DFT results

## single adatom of Mg at a step of type A (square microfacet) on Re(0001)
r²SCAN+rVV10 results
distance to the nearest Re atom (at the step's foot): 2.85 Å
Bader charge (at the step's foot): 1.38 e
magnitude of its Hirshfeld spin moment (at the step's foot): 0.00 μB